DFT results

At the SOGGA level, the (100) facet of Ti5ZnSb2 (space group I4/mcm) (thickness t = 10.4 Å) (remark: doubtful: it includes the strain energy of another functional's geometry) shows a surface formation energy of 1.81 J/m2.
At the PBEsol level, the (100) facet of Ti3Ta (space group Imm2) (thickness t = 8.4 Å) shows a surface formation energy of 2.20 J/m2.
At the PBEsol level, the (101) surface of Y2ScAu2 (space group P4/mbm) (11.8 Å film) shows a surface formation energy of 1.28 J/m2.
At the r2SCAN level, the (010) facet of FeCr2Se4 (space group C2/m) (thickness t = 3.6 Å) shows a surface formation energy of 0.54 J/m2.
At the r2SCAN level, the (101) surface of Ti4VGe3 (space group I4/mcm) (4.4 Å film) shows a surface formation energy of 1.94 J/m2.
At the vdW-DF-C09 level, the (110) surface of Zr2AgIn (space group P4/mmm) (6.6 Å film) (remark: doubtful: it includes the strain energy of another functional's geometry) shows a surface formation energy of 1.76 J/m2.
At the HISS level, the (010) surface of Mg6Pd5Sn (space group Immm) (10.0 Å film) (remark: doubtful: it includes the strain energy of another functional's geometry) shows a surface formation energy of 1.12 J/m2.
At the r²SCAN+rVV10 level, the (100) facet of YNiP2 (space group I-4m2) (thickness t = 7.5 Å) shows a surface formation energy of 1.92 J/m2.
According to r²SCAN+SOC, the (110) facet of Ga2GeBi (space group I-42d) (thickness t = 4.2 Å) (remark: doubtful: it includes the strain energy of another functional's geometry) has a surface formation energy of 0.53 J/m2.
At the r²SCAN+rVV10 level, the (0001) facet of Cu3In2 (space group P-3m1) (thickness t = 10.8 Å) shows a surface formation energy of 1.24 J/m2.
At the PET-OMat-S (machine-learned potential) level, the (001) facet of AuIn3 (space group Pmmn) (thickness t = 18.1 Å) shows a surface formation energy of 0.34 J/m2.
At the r2SCAN level, the (110) facet of LaTeO4F (space group C2/m) (thickness t = 11.8 Å) shows a surface formation energy of 0.53 J/m2.
According to PBEsol, the (010) facet of B3NPAs (space group Cm) (thickness t = 8.9 Å) has a surface formation energy of -0.10 J/m2.
At the AM05 level, the (110) facet of ZrTa2Nb3 (space group P4/mmm) (thickness t = 9.3 Å) (remark: doubtful: it includes the strain energy of another functional's geometry) shows a surface formation energy of 2.32 J/m2.
At the r2SCAN level, the (010) surface of Ta2Ni2GeSi (space group Pmc21) (7.1 Å film) shows a surface formation energy of 2.51 J/m2.
At the PBEsol level, the (001) facet of Li4SeO5 (space group C2/c) (thickness t = 7.8 Å) shows a surface formation energy of 0.63 J/m2.
At the HSE06 level, the (100) facet of MnAlSi (space group P4/nmm) (thickness t = 9.5 Å) (remark: doubtful: it includes the strain energy of another functional's geometry) shows a surface formation energy of 1.40 J/m2.
According to r2SCAN, the (001) facet of Mg5Au6Ga (space group Immm) (thickness t = 6.9 Å) has a surface formation energy of 0.93 J/m2.
At the HISS level, the (010) facet of Sr3Al2Ge2 (space group Immm) (thickness t = 7.2 Å) (remark: doubtful: it includes the strain energy of another functional's geometry) shows a surface formation energy of 0.89 J/m2.
At the HISS level, the (110) facet of Pb3Sn2SeTe4 (space group I4/mmm) (thickness t = 6.3 Å) (remark: doubtful: it includes the strain energy of another functional's geometry) shows a surface formation energy of 0.11 J/m2.
According to HSE06, the (010) facet of Cs2WO2F4 (space group C2/m) (thickness t = 9.2 Å) has a surface formation energy of 0.18 J/m2.
At the MACE-MPA-0 (machine-learned potential) level, the (11-20) facet of Mn2Co2SiGe (space group P-6m2) (thickness t = 4.0 Å) shows a surface formation energy of 1.64 J/m2.
According to r2SCAN, the (100) surface of InSb (space group P42/mnm) (11.9 Å film) has a surface formation energy of 0.28 J/m2.
According to HSE12s, the (100) surface of Pt8In (space group I4/mmm) (12.6 Å film) (remark: doubtful: it includes the strain energy of another functional's geometry) has a surface formation energy of 2.06 J/m2.